* ordered CdPb2Sn3Te5Se0.5S0.5 [P1]: PBEsol energy of mixing ΔE_mix (reference states: CdPb2Sn3Te5Se and CdPb2Sn3Te5S, both in space group Cm) 0.210 meV/atom